DFT results

We ran r²SCAN+rVV10 on LaCoSb$_{2}$ (space group P4/nmm, tetragonal) (elements: Co and Sb) (remark: another defect is cheaper) and found that its energy of the cheapest swap of Co and Sb is 3.59 eV.